DFT results

CuO (P42/mmc)
functional: optB88-vdW
density of electronic states g(E) within roughly 0.4 eV on either side of the Fermi level: 0.581 states/eV per atom

CaNb2O6 (C2/m), neutral O vacancy (site 1 of 3), 36-atom cell, from the pure elements
functional: DFT-HSE06
remark: doubtful: it includes the strain energy of another functional's geometry
defect formation enthalpy ΔH_f: 6.20 eV